Mg3Bi2O in Cmcm by r2SCAN+rVV10 -> calculated density 6.53 g/cc, energy above the convex hull of competing phases 152 meV per atom, cohesive energy (E_coh) 3.26 eV/atom, electronic density of states at the Fermi level N(EF) 0.16 per eV per atom
LaRh3Ga2(21-30) in P6/mmm, No. 191 by DFT (r2SCAN) -> γ_surf 1.67 J m-2
Y2Te4O11 in C2/c, No. 15 by DFT (r2SCAN) -> magnetic moment per atom 0.00 μB/atom
6R-calcium digermanide(10-14) by r2SCAN+rVV10 -> γ_surf 0.89 J m-2
HgZn3Se4 in Pmn21, No. 31 by DFT (r2SCAN) -> E_f -0.69 eV/atom
Ca4CoO6 in R-3c, No. 167 by r2SCAN+U -> calculated density 3.95 g/cc, energy above the convex hull of competing phases 20 meV per atom
Lu2Mn12P7(11-20) in P-6, No. 174 by DFT (r2SCAN) -> γ_surf 1.67 J m-2
Li4Hf3S8 in R-3m, No. 166 by r2SCAN+rVV10 -> vertical energy gap from the conduction band edge to the next band up 0.01 eV, smallest separation ΔE_min to the next band for near-edge hole states 0.34 eV, minimum eigenvalue of the hole effective-mass tensor 0.89 m₀, hole effective mass in the heaviest direction 1.60 m₀, energy separation between the VBM and the opposite-spin valence band edge 0.00 eV, vertical energy spacing from the valence band edge to the next band below 0.71 eV
CuMo2O7 in P2/c, No. 13 by hybrid DFT (HSE06) -> atomic volume 15.9 Å³ per atom
sodium zirconate in C2/c, No. 15 by hybrid DFT (HSE06) -> theoretical band gap 5.38 eV
ZrVW in Imma, (121) surface by DFT (r2SCAN) -> vacuum work function 3.77 eV
MgCdSi2P4 in I-4, No. 82 by hybrid DFT (HSE06) -> atomic volume 21.0 Å³ per atom
Pb8Zr5Ti3O24 in Pm, No. 6, interstitial nickel atom (Ni_i) by the study of a defect in HSE06 (in r2SCAN's lattice) -> donor ionisation energy EC − ED calculated with HSE06 0.08 eV, ionisation energy of the defect's deepest level with respect to the nearer band edge (HSE06) 1.61 eV
potassium stannate(011) in Pnma, No. 62 by DFT (r2SCAN) -> γ_surf 0.44 J m-2
Nb5B6 in Cmmm by DFT (r2SCAN) -> calculated density 7.40 g/cc, energy above the convex hull of competing phases 0 meV per atom, cohesive energy (E_coh) 7.14 eV/atom, electronic density of states at the Fermi level N(EF) 0.27 per eV per atom
Mg5Pd2 in P63/mmc, No. 194 by DFT (r2SCAN) -> modulus of rigidity 27 GPa, E 72 GPa